low-cristobalite SiO2(101) (single-silanol coverage: 4.9 nm⁻²), loss peak (mostly the O-H stretch of weakly hydrogen-bonded OH bonded to Si; the higher in wavenumber of 2 such) in the infrared difference spectrum (after less before, reacting groups only, field normal to the surface, 20 cm-1 line width) of the step O-H* + SiMe3Cl → O-SiMe2Cl* + CH4, lateral cell size 1.6 nm² / r²SCAN+rVV10 (remark: not checked against measurements; the product may have lower forms) / infrared intensity lost (per cell, as that of one line of the same height) 1.7 km/mol